Computed values

FeNiSb4 (P21/c) / r²SCAN / shear modulus 53 GPa / Young's modulus 132 GPa